First-principles data

PBEsol run on Sr2UNiO6 (Fm-3m) finished: V/N = 13.3 Å³/atom